[HSE06+D3(BJ)] trigonal Re4S3Se5 in P3m1, No. 156: DOS within ~0.4 eV of E_F = 0.510 states/eV per atom, G_H = 42.59 GPa, Hill-averaged Young's modulus = 106.1 GPa, c11 = 162.1 GPa, c12 = 16.91 GPa, c13 = 44.90 GPa